Ru(C6H6)(tmm) adsorbed on Ru(0001) precovered with 10.1 H per nm², 1.59 nm² cell, tmm: trimethylenemethane
functional: rev-vdW-DF2
remark: the search may have missed a lower arrangement of the layer
shortest bond from adsorbate C to surface Ru: 2.32 Å
longest Ru-C bond length within the adsorbate: 2.29 Å
longest C-C bond length within the adsorbate: 1.47 Å

Ru(acac)2(CO)2 adsorbed on Al-terminated RuAl(100) precovered with 22.3 Ru per nm², 1.61 nm² cell, acac: acetylacetonate
functional: rev-vdW-DF2
remark: the program warned about an electronic state; the search may have missed a lower arrangement of the layer
shortest bond from adsorbate C to surface Ru: 2.10 Å
shortest bond from adsorbate O to surface Ru: 2.04 Å
longest C-C bond length within the adsorbate: 1.53 Å
longest Ru-O bond length within the adsorbate: 2.16 Å
longest C-O bond length within the adsorbate: 1.40 Å
longest Ru-C bond length within the adsorbate: 1.86 Å